We ran DFT (PBE) on a nanosheet of Ge₂SSe (+2.4% equibiaxial in-plane strain) and found that its ionization energy is 4.99 eV.
We ran HSE06@PBE on a sheet of ZrPtS2Se2 (remark: doubtful) and found that its ionization energy is 5.85 eV.